Calculated properties

1. β-Ga₂O₃, calcium substitutional on gallium complexed with a chlorine substitutional on oxygen (Ca_Ga–Cl_O), charge +1, spin 1/2, on the O site with 3 Ga at a mean 1.91 Å and the Ga site with 6 O at a mean 2.00 Å, about C1 symmetry, nucleus: Ga with 4 O at 1.81 to 1.91 Å, 1.91 Å from the atom with the most spin: r2SCAN on HSE06 geometries quadrupole coupling eQVzz/h of ⁶⁹Ga 27.5 MHz, net spin on the atom (in its Voronoi cell) -0.006 electrons
2. wurtzite GaN (space group P63mc), As on N's site next to Ca on Ga's site, charge +2, spin 1/2, about C1 symmetry, nucleus: Ga with 3 N at 1.91 to 1.93 Å and 1 As at 2.36 Å, 2.36 Å from the atom with the most spin: PBEsol on HSE06 geometries quadrupole coupling eQVzz/h of ⁶⁹Ga 23.3 MHz, net spin on the atom (in its Voronoi cell) 0.030 electrons